Simulation summary

1. elementary step Ir(acac)2* + O* → Ir(CH3C(O)CC(CH3)O)(acac)* + OH* over Ir(111), acac: acetylacetonate: rev-vdW-DF2 (remark: this method missed its lab check; the barrier may be too low, as DFT didn't follow the whole path) activation barrier from the separately adsorbed reactants 1.44 eV
2. reaction Rh(cod)* + O* → Rh(cyclo[CH2CH2CHCHCH2CHCHCH])* + OH* on Rh(111), cod: 1,5-cyclooctadiene: rev-vdW-DF2 (remark: this method missed its lab check) activation barrier from the separately adsorbed reactants 1.29 eV
3. reaction TiCp2* + H* → Ti(Cp)* + CpH* on N/Ti-terminated TiN(100): r2SCAN+rVV10//rev-vdW-DF2 (remark: the same calculation in rev-vdW-DF2 missed its lab check; the saddle is only one stage's, and another may be higher; DFT didn't follow the whole path) activation barrier from the separately adsorbed reactants 1.20 eV
4. Al(CH3)2Cl2 + NiCl → Al(CH3)Cl2 + Ni(CH3)Cl reaction with all species adsorbed on Al/Ni-terminated NiAl(110): rev-vdW-DF2 (remark: this method missed its lab check; only an estimate, as no saddle converged) activation barrier from the separately adsorbed reactants 0.76 eV
5. HI* + Br* → HBr* + I* on W(110): rev-vdW-DF2 (remark: this method missed its lab check) activation barrier from the separately adsorbed reactants 0.20 eV
6. reaction NH2* + NH* → NH3* + N* on Mo/N-terminated β-Mo2N(001): RPBE//rev-vdW-DF2 activation barrier from the separately adsorbed reactants 0.94 eV
7. the reaction Ru(CH2CHCHCH2)(PhEt)* + O* → Ru(CH2CHCHCH)(PhEt)* + OH* on Ru(0001), PhEt: ethylbenzene: optB88-vdW//rev-vdW-DF2 (remark: the same calculation in rev-vdW-DF2 missed its lab check) activation barrier from the separately adsorbed reactants 1.70 eV
8. adsorbed TaCl5 + adsorbed Al → adsorbed TaCl4 + adsorbed AlCl on Al-terminated Al3Ta(110): rev-vdW-DF2 (remark: this method missed its lab check; a lower path, on which other bonds change too, may exist) activation barrier from the separately adsorbed reactants 0.83 eV
9. H2O* + Cl* -> HCl* + OH* on Mo (111): optB88-vdW//rev-vdW-DF2 (remark: the same calculation in rev-vdW-DF2 missed its lab check; freeing the products takes more than this barrier; a lower minimum lies just before the saddle; only an estimate, as no saddle converged; a reactant or product has no intact minimum) activation barrier from the separately adsorbed reactants 1.41 eV
10. the reaction MoCl5* + SiH3* → MoCl4* + SiH3Cl* on Si-terminated tetragonal MoSi2(112): rev-vdW-DF2 (remark: this method missed its lab check; only an estimate, as no saddle converged; further bonds break past the saddle) activation barrier from the separately adsorbed reactants 1.72 eV
11. CH3CH(CH3)N* + O* -> CH3C(CH3)N* + OH* on Ni (111): rev-vdW-DF2 (remark: this method missed its lab check) activation barrier from the separately adsorbed reactants 1.24 eV
12. adsorbed RuCl4 + adsorbed Al → adsorbed RuCl3 + adsorbed AlCl on Al-terminated RuAl(100): optB88-vdW//rev-vdW-DF2 (remark: the same calculation in rev-vdW-DF2 missed its lab check; the saddle is only one stage's, and another may be higher; DFT didn't follow the whole path) activation barrier from the separately adsorbed reactants 0.37 eV